m = 4 monophosphate tungsten bronze W₂O₄(PO₄)
functional: r2SCAN+rVV10
shear modulus: 78 GPa
Young's modulus: 173 GPa